regular Si-Si bond near the SiO2/strained-Si0.75Ge0.25(001) interface (lattice-matched in plane to Si), 1.6 Å into the Si0.75Ge0.25 from interface 1, total charge 0, reaction: Si-Si + HCl → Si-Cl + H-Si by r2SCAN+rVV10 (remark: one path at one site in one model; not checked against measurements) => energy of the reaction-path starting point relative to the neutral site and HCl at infinite separation 0.23 eV, ΔEFS vs. neutral site + HCl(g) 0.70 eV
a regular Si-Si bond near the interface of Si4O5N2 on Si(001), 1.0 Å into the Si from interface 1, total charge 0, reaction: among the atoms of Si-Si + HCl, a step that breaks Si-Si and Cl-H and forms Si-H, Si-Cl and Si-H by r2SCAN+rVV10 (remark: one path at one site in one model; not checked against measurements) => energy of the reaction-path starting point relative to the neutral site and HCl at infinite separation -0.47 eV, ΔEFS vs. neutral site + HCl(g) -0.25 eV
V_O defect in the interface region of a-SiO2 on a-InGaZnO4, interface model 2, 1.8 Å into the amorphous SiO2 from interface 1, total charge 0, reaction: Si-Si + HCl → Si-Cl + H-Si by r2SCAN+rVV10 (remark: one path at one site in one model; may include a change elsewhere in the stack; not checked against measurements) => energy of the reaction-path starting point relative to the neutral site and HCl at infinite separation 0.49 eV, ETS relative to neutral site + HCl(g) 0.82 eV, ΔEFS vs. neutral site + HCl(g) -2.76 eV
a regular Si-Si bond near the interface of nitrided SiO2 on Si(001), 1.2 Å into the Si from interface 1, total charge 0, reaction: Si-Si + HCl → Si-Cl + H-Si by HSE06 hybrid DFT (remark: one path at one site in one model; not checked against measurements) => energy of the reaction-path starting point relative to the neutral site and HCl at infinite separation 0.04 eV, ΔEFS vs. neutral site + HCl(g) 0.13 eV